First-principles data

crystal; case; method; remark; result
(100) face of germanium in the 2×1 reconstruction, with each dimer passivated by one OH and one H and OH confined to one side of the row; etch step (*Ge)2(*GeH)Ge(OH) + HCl(g) → (*Ge)2GeCl(OH) + *GeH2 (HCl breaking the Ge-Ge dimer bond), at the Ge whose 2.51 Å bond ruptures, initially bound to O at 1.80 Å and to Ge at 2.44, 2.45 and 2.51 Å, lateral cell area 1.28 nm²; RPBE//r2SCAN+rVV10; not checked against measurements; energy of reaction (infinitely separated reactants to product) -0.07 eV
low-cristobalite SiO2(101) carrying 4.9 single (Q³) SiOH groups per 100 Å²; "reaction O-AlMe(OiPr)* + OH → O-Al(OiPr)(CH2)* + H2O (hydrogen abstraction by a radical; following O-H* + AlMe2(OiPr) → O-AlMe(OiPr)* + CH4; the grafted Al is bonded to one O and one OH of the surface), periodic cell with a 1.63 nm² cross section"; HSE06-D3(BJ)//r2SCAN+rVV10; not checked against measurements; "energy of reaction ΔE_r (reactants and products both separated) -0.76 eV; ΔE (separated reactants → adsorbed products, before desorption) -1.67 eV; energy change on desorption of the product molecule (adsorbed → gas) 0.92 eV"
dissociation of SiFN(CH3)2* into SiN(CH3)2* and F* on the Si-terminated HfSi(210) surface (lattice parameters b < c < a); -; rev-vdW-DF2; not checked against measurements; Δ_rE for separately adsorbed species -0.14 eV
CH3CH2CH2* → CH3CH2CH* + H* step on the (001) face of Al/Cu-terminated η2-CuAl, indexed with b < c < a; -; rev-vdW-DF2; not checked against measurements; Δ_rE for separately adsorbed species 0.52 eV
hydroxylated Al2O3(0001) of the α phase, with 15.3 bridging OH groups per nm²; "reaction O-H* + (O)2Ta(NtBu)(NEt2)* → (O)3Ta(NtBu)* + HNEt2 (later ligand exchange; following O-H* + Ta(NtBu)(NEt2)3 → O-Ta(NtBu)(NEt2)2* + HNEt2 and then O-H* + O-Ta(NtBu)(NEt2)2* → (O)2Ta(NtBu)(NEt2)* + HNEt2; the grafted Ta is bonded to two O and one OH of the surface), periodic cell with a 1.37 nm² cross section"; rev-vdW-DF2//r2SCAN+rVV10; not checked against measurements; "energy of reaction including desorption of the gaseous product 0.56 eV; reaction energy to the bound products, pre-desorption -0.46 eV; energy change on desorption of the product molecule (adsorbed → gas) 1.02 eV"
the reaction AlCl* → Al* + Cl* on Al-terminated Ni2Al3(10-11); -; r2SCAN+rVV10//rev-vdW-DF2; this method puts whole depositions too far uphill; Δ_rE for separately adsorbed species -0.34 eV
reaction Ti(CH3)2Cp2* → Ti(CH3)Cp2* + CH3* on N/Ti-terminated TiN(100); -; r2SCAN+rVV10//rev-vdW-DF2; this method puts whole depositions too far uphill; Δ_rE for separately adsorbed species -0.63 eV
a-Hf2Si2O5N2; reaction Si-N + HBr → Si-Br + H-N of one molecule with one Si-N bond, lowest value found among bonds of this type; PBE0-D3(BJ) on r2SCAN+rVV10 geometries; "the same calculation in r2SCAN+rVV10 missed its lab check on reaction energies; a learned potential made the glass; the search is unsure in glasses with a metal"; product-state energy with the free molecule plus empty glass as the zero of energy (negative = more stable) -0.77 eV
a-La2Si2O7; reaction La-O + HCl → La-Cl + H-O of one molecule with one La-O bond, lowest value found among bonds of this type; PBE0-D3(BJ) on r2SCAN+rVV10 geometries; "the same calculation in r2SCAN+rVV10 missed its lab check on reaction energies; a learned potential made the glass; the search is unsure in glasses with a metal; the attacked bond doesn't fully break"; product-state energy with the free molecule plus empty glass as the zero of energy (negative = more stable) -1.93 eV
CH3CH(CH3)NH* → CH3CH(CH3)N* + H* on Co/Si-terminated CoSi2(110); -; optB88-vdW//rev-vdW-DF2; not checked against measurements; Δ_rE for separately adsorbed species 0.07 eV
*CCNH → *CCN + *H over Pt(111); -; RPBE//rev-vdW-DF2; not checked against measurements; Δ_rE for separately adsorbed species -0.10 eV
a-ZrO2; reaction Zr-O + H2S → Zr-SH + H-O of one molecule with one Zr-O bond, for one representative 2.04 Å Zr–O bond, attacked Zr coordinated by 6 O, leaving O by 3 Zr, at 106° and 142° to the breaking bond; r2SCAN on r2SCAN+rVV10 geometries; "the same calculation in r2SCAN+rVV10 missed its lab check on reaction energies; a learned potential made the glass; other bonds change too; the search is unsure in glasses with a metal; the attacked bond doesn't fully break"; product-state energy with the free molecule plus empty glass as the zero of energy (negative = more stable) 1.98 eV
reaction Cu(cyclo[CH2CH2CHCHCH2CHCHCH])* → Cu* + cyclo[CH2CH2CHCHCH2CHCHCH]* on Al/Cu-terminated θ-CuAl2(101); -; RPBE//rev-vdW-DF2; this method puts whole depositions too far uphill; Δ_rE for separately adsorbed species -0.10 eV
*SiHCl2 → *SiHCl + *Cl over Rh(100); -; RPBE//rev-vdW-DF2; not checked against measurements; Δ_rE for separately adsorbed species -0.65 eV
Cl-terminated Si0.5Ge0.5(100)-(2×1) with one Cl per dimer atom; "etch step (*Ge)(*Si)SiCl2 + HCl(g) → (*Ge)SiCl3 + *SiH (HCl breaking the Si-Si back bond; once the site has reacted with 1 HCl), periodic slab with a lateral area of 1.22 nm²"; r2SCAN+rVV10; "not checked against measurements; includes the strain of a crowded layer; one random arrangement of the alloy; other bonds change too"; energy of reaction (infinitely separated reactants to product) -0.78 eV
CH2CHCHCH2* + O* → CH2CHCHCH* + OH* on Ir(100); -; r2SCAN+rVV10//rev-vdW-DF2; not checked against measurements; Δ_rE for separately adsorbed species -0.42 eV